Simulation summary

compound & symmetry & method & heat of formation [eV per atom] \\
\hline
Ta5TiC6 & Cmmm & PET-MAD-S 1.6 (machine-learned potential) & -0.81 \\